Simulation summary

an O vacancy near the interface of HfO2/SiO2 on Si(001) (model 2) (2.0 Å into the amorphous HfO2 from interface 3, the second interface of SiO2 with HfO2, at a site bonded to 3 Hf) was studied in HSE (remark: one site in one model; a metastable level; a nearby site is lower; a lower state of another sort isn't counted; this method missed its lab check), where its transition level above valence band of Si (+1/0) equals 0.70 eV, its transition level below conduction band of Si (+1/0) equals 0.43 eV, its transition level above valence band of amorphous HfO2 (+1/0) equals 3.59 eV, its transition level below conduction band of amorphous HfO2 (+1/0) equals 1.97 eV, its transition level above valence band of amorphous SiO2 (+1/0) equals 4.28 eV and its transition level below conduction band of amorphous SiO2 (+1/0) equals 3.19 eV.